Calculated properties

Q: What does optB88-vdW//rev-vdW-DF2 give for the bond scission of adsorbed HCN that gives CH* and N* on ruthenium (10-11) (remark: not checked against measurements)?
A: The energy change of the surface reaction, each species adsorbed on its own is -1.06 eV.